First-principles data

crystal; case; theory; remark; core-level Co 2p3/2 binding-energy shift (relative to the substrate's own line) [eV]
pristine cobalt (0001) substrate; "surface Co atom (bonded to H and 9 Co; level with the adsorbate-free surface's top heavy atom; one of 6 alike) beside the adsorbed product of the step SiH2* → SiH* + H* (earlier: SiH4 dissociates at its bond to H, then the fragment gives H to the face), at a coverage of 1.19/nm²"; RPBE ΔSCF on r2SCAN+rVV10 geometries; "its lab check passed, but had no case like this; the product may have lower forms; about the mean of a spin-split line"; -0.14